DFT results

| compound | system | method | remark | result |
|---|---|---|---|---|
| the gas-phase reaction Ti(iPr)Cl3 → TiCl3 + iPr | - | r²SCAN-D4//PBE0-D3(BJ) | - | bond dissociation enthalpy at 298 K 199.7 kJ/mol |
| the gas-phase reaction ZrCpMe3 → ZrCpMe2 + Me | - | CCSD(T)//PBE0-D3(BJ) | not checked against measurements | bond dissociation enthalpy at 298 K 301.6 kJ/mol |
| gas-phase reaction FeI3 → FeI2 + I | - | PBE0-D3(BJ) | - | bond dissociation enthalpy at 298 K 132.0 kJ/mol; reaction entropy at 298 K and 1 bar 115 J/(mol K) |
| gas-phase reaction AlMe3(NMe3) → AlMe3 + NMe3 | - | CCSD(T)//PBE0-D3(BJ) | - | bond dissociation enthalpy at 298 K 120.6 kJ/mol |
| gas-phase reaction ScBr → Sc + Br | - | PBE0-D3(BJ) | not checked against measurements; a ground state's spin is unsure | bond dissociation enthalpy at 298 K 385.1 kJ/mol; reaction entropy at 298 K and 1 bar 103 J/(mol K) |
| gas-phase reaction Al(OEt)3 → Al(OEt)2 + OEt | - | PBE0-D3(BJ) | not checked against measurements | bond dissociation enthalpy at 298 K 447.0 kJ/mol; reaction entropy at 298 K and 1 bar 206 J/(mol K) |
| gas-phase reaction Mg(NMe2)2 → Mg(NMe2) + NMe2 | - | CCSD(T)//PBE0-D3(BJ) | not checked against measurements | bond dissociation enthalpy at 298 K 285.7 kJ/mol |
| the gas-phase reaction InH2(NHMe) → InH2 + NHMe | - | ωB97M(2)//PBE0-D3(BJ) | not checked against measurements | bond dissociation enthalpy at 298 K 299.2 kJ/mol |
| gas-phase reaction PPhCl2 → PCl2 + Ph | - | CCSD(T)//PBE0-D3(BJ) | not checked against measurements | bond dissociation enthalpy at 298 K 334.1 kJ/mol |
| gas-phase reaction Zr(vinyl)4 → Zr(vinyl)3 + vinyl | - | ωB97M(2)//PBE0-D3(BJ) | not checked against measurements | bond dissociation enthalpy at 298 K 312.1 kJ/mol |
| gas-phase reaction Ag(hfac)(NCMe) → Ag(hfac) + MeCN | NCMe: acetonitrile, hfac: hexafluoroacetylacetonato | r²SCAN-D4//PBE0-D3(BJ) | not checked against measurements | bond dissociation enthalpy at 298 K 111.6 kJ/mol |
| gas-phase reaction Zr(NMe2)4(C2H4) → Zr(NMe2)4 + C2H4 | - | ωB97M(2)//PBE0-D3(BJ) | not checked against measurements; a ligand is only loosely held | bond dissociation enthalpy at 298 K 11.4 kJ/mol |
| gas-phase reaction Ru(Me-amd)2(CO)2 → Ru(Me-amd)2(CO) + CO | Me-amd: N,N'-dimethylacetamidinato | r²SCAN-D4//PBE0-D3(BJ) | this method missed its lab check | bond dissociation enthalpy at 298 K 202.4 kJ/mol |
| the gas-phase reaction GaMe2(CF3) → GaMe2 + CF3 | - | ωB97M(2)//PBE0-D3(BJ) | not checked against measurements | bond dissociation enthalpy at 298 K 324.5 kJ/mol |
| gas-phase reaction Se(nPr)2 → Se(nPr) + nPr | - | r²SCAN-D4//PBE0-D3(BJ) | - | bond dissociation enthalpy at 298 K 245.9 kJ/mol |
| gas-phase reaction Pb(OEt)4 → Pb(OEt)3 + OEt | - | ωB97M(2)//PBE0-D3(BJ) | not checked against measurements | bond dissociation enthalpy at 298 K 201.8 kJ/mol |
| gas-phase reaction GaCl2(OtBu) → GaCl2 + OtBu | - | PBE0-D3(BJ) | not checked against measurements | bond dissociation enthalpy at 298 K 345.4 kJ/mol; reaction entropy at 298 K and 1 bar 186 J/(mol K) |
| gas-phase reaction Mo(iBu)F5 → MoF5 + iBu | - | ωB97M(2)//PBE0-D3(BJ) | - | bond dissociation enthalpy at 298 K 117.4 kJ/mol |
| gas-phase reaction Ti(NMe2)3(OMe) → Ti(NMe2)3 + OMe | - | ωB97M-V//PBE0-D3(BJ) | not checked against measurements; unsure, as CCSD(T) disagrees | bond dissociation enthalpy at 298 K 418.2 kJ/mol; Gibbs energy of reaction at 298 K and 1 bar 374 kJ/mol; Gibbs energy of reaction at 500 K and 1 bar 341 kJ/mol; Gibbs energy of reaction at 700 K and 1 bar 308 kJ/mol |
| gas-phase reaction MoO2Cl2(NHMe2) → MoO2Cl2 + HNMe2 | - | CCSD(T)//PBE0-D3(BJ) | - | bond dissociation enthalpy at 298 K 99.4 kJ/mol |
| gas-phase reaction Zn(EtCp)2 → Zn(EtCp) + EtCp | - | CCSD(T)//PBE0-D3(BJ) | not checked against measurements | bond dissociation enthalpy at 298 K 263.2 kJ/mol |
| gas-phase reaction Ti(OMe)4(PH3) → Ti(OMe)4 + PH3 | - | PBE0-D3(BJ) | not checked against measurements; a ligand is only loosely held | bond dissociation enthalpy at 298 K 11.0 kJ/mol; reaction entropy at 298 K and 1 bar 109 J/(mol K) |
| the gas-phase reaction Se(NHMe)2 → Se(NHMe) + NHMe | - | r²SCAN-D4//PBE0-D3(BJ) | not checked against measurements | bond dissociation enthalpy at 298 K 187.5 kJ/mol |
| the gas-phase reaction ScCp2F → ScCp2 + F | - | PBE0-D3(BJ) | not checked against measurements | bond dissociation enthalpy at 298 K 603.7 kJ/mol; reaction entropy at 298 K and 1 bar 143 J/(mol K) |